Calculated properties

## ZrTi2B4C [R-3m]
r2SCAN meta-GGA results
density: 5.24 g/cm³
energy above competing phases: 46 meV/atom
cohesive energy: 6.97 eV/atom
states at Fermi level: 0.10 per eV per atom

## Mg4B6O13(211) [I-43m]
r2SCAN meta-GGA results
surface energy: 1.5 J/m²

## V-phase Sc2AlSi2, spin-orbit: if heavy
r2SCAN meta-GGA results
phonon-limited resistivity at 300 K along the best direction in r2SCAN, with any correction for spin-orbit coupling: 24.06 μΩ cm
ratio of the highest to the lowest resistivity by direction in r2SCAN, with any correction for spin-orbit coupling: 1.20
phonon-limited resistivity at 77 K by Ziman's formula in r2SCAN, with any correction for spin-orbit coupling: 2.39 μΩ cm
rise of the phonon-limited resistivity with temperature at 300 K in r2SCAN, with any correction for spin-orbit coupling: 0.408 % per K
Drude lifetime of the electrons at 300 K in r2SCAN, with any correction for spin-orbit coupling: 16.3 fs
plasma energy in r2SCAN, with any correction for spin-orbit coupling: 3.33 eV

## Be2PoTe [I-42d]
r2SCAN+rVV10 results
magnetic moment: 0.0 μB per atom

## CsRb2Hf3Ge3TaO16 [Cmc2_1]
r2SCANh results
magnetic moment: 0.0 μB per atom

## ordered Mg0.6Hg0.1Zn0.3 [P6_3mc]
r2SCAN meta-GGA results
width of the hyperbolic range of photon energy: 0.00 eV
chroma C*: 1
lightness L*: 92
redness a*: 0.00
yellowness b*: 1
least plasma energy over polarisations: 4.29 eV

## Zn3BeSe4 [R3m], temperature: 300
r2SCAN meta-GGA results
lattice thermal conductivity in its best direction at 300 K by the Boltzmann equation in r2SCAN: 16.00 W/(m K)
mean lattice thermal conductivity with one isotope of each element at 300 K by the Boltzmann equation in r2SCAN: 16.03 W/(m K)
share of the heat-carrying phonons' scattering that is by four-phonon collisions at 300 K by the Boltzmann equation in r2SCAN: 13.2 %
free path beyond which half of the heat is carried at 300 K by the Boltzmann equation in r2SCAN: 188.0 nm
lattice thermal conductivity along a at 300 K by the Boltzmann equation in r2SCAN: 16.00 W/(m K)
lattice thermal conductivity along b at 300 K by the Boltzmann equation in r2SCAN: 16.00 W/(m K)

## In2AlS4 [Fd-3m]
r2SCAN meta-GGA results
contrast of the reflectance between polarisations at 633 nm: 0 points
mean ε2 of the transitions between bands from 800 to 2500 nm: 2.3
mean absorption of a small sphere in water from 700 to 1350 nm: 27.3 μm² per μm³
mean absorption of a small sphere in water from 400 to 700 nm: 1.9 μm² per μm³